{"compound": "AlMn5", "space_group": "#65", "system": "(100) slab, 3.9 Å film", "method": "PBEsol+DMFT", "long-time d-shell moment in the paramagnet (maximum over sites) [μB]": 2.391, "instantaneous d-shell moment (maximum over sites) [μB]": 2.957}
{"compound": "Al2CrGa", "space_group": "#139", "system": "substitutional iron on the chromium site (Fe_Cr), 1 in 8", "method": "PBEsol+DMFT", "long-time d-shell moment in the paramagnet (maximum over sites) [μB]": 1.832, "instantaneous d-shell moment (maximum over sites) [μB]": 2.563}
{"compound": "L10 FeNi", "system": "substitutional germanium on the nickel site (Ge_Ni), 12.5% Ge", "method": "PBEsol+DMFT", "long-time d-shell moment in the paramagnet (maximum over sites) [μB]": 2.099, "instantaneous d-shell moment (maximum over sites) [μB]": 2.503}
{"compound": "La3Mn2N5", "space_group": "Immm", "system": "(100) surface, 3.6 Å film", "method": "PBEsol+DMFT", "remark": "not the ground state", "long-time d-shell moment in the paramagnet (maximum over sites) [μB]": 3.788, "instantaneous d-shell moment (maximum over sites) [μB]": 3.921}
{"compound": "NiRu2", "space_group": "#63", "system": "(001) slab, 4.2 Å film", "method": "PBEsol+DMFT", "long-time d-shell moment in the paramagnet (maximum over sites) [μB]": 0.234, "instantaneous d-shell moment (maximum over sites) [μB]": 1.625, "quasiparticle mass enhancement 1/Z": 1.483}
{"compound": "Ga5Mn2Ti", "space_group": "#139", "system": "(100) slab, 3.8 Å film", "method": "PBEsol+DMFT", "long-time d-shell moment in the paramagnet (maximum over sites) [μB]": 3.346, "instantaneous d-shell moment (maximum over sites) [μB]": 3.533}
{"compound": "Al5CoY", "space_group": "#123", "method": "PBEsol+DMFT", "long-time d-shell moment in the paramagnet (maximum over sites) [μB]": 0.065, "instantaneous d-shell moment (maximum over sites) [μB]": 1.317}
{"compound": "Ge2LaMn6Sn4", "space_group": "#191", "system": "(10-11) slab, 4.1 Å film", "method": "PBEsol+DMFT", "long-time d-shell moment in the paramagnet (maximum over sites) [μB]": 3.472, "instantaneous d-shell moment (maximum over sites) [μB]": 3.636}
{"compound": "FeGeMn", "space_group": "#157", "method": "PBEsol+DMFT", "long-time d-shell moment in the paramagnet (maximum over sites) [μB]": 3.115, "instantaneous d-shell moment (maximum over sites) [μB]": 3.358}
{"compound": "Fe2MnNi7Pd2", "space_group": "#115", "method": "PBEsol+DMFT", "long-time d-shell moment in the paramagnet (maximum over sites) [μB]": 3.765, "instantaneous d-shell moment (maximum over sites) [μB]": 3.884}
{"compound": "Ni3RhSe8", "space_group": "#164", "method": "PBEsol+DMFT", "long-time d-shell moment in the paramagnet (maximum over sites) [μB]": 0.068, "instantaneous d-shell moment (maximum over sites) [μB]": 1.207, "quasiparticle mass enhancement 1/Z": 1.115}
{"compound": "TiVO4", "space_group": "Pmma", "system": "(100) surface, 3.8 Å film", "method": "PBEsol+DMFT", "long-time d-shell moment in the paramagnet (maximum over sites) [μB]": 0.645, "instantaneous d-shell moment (maximum over sites) [μB]": 1.592, "quasiparticle mass enhancement 1/Z": 2.048}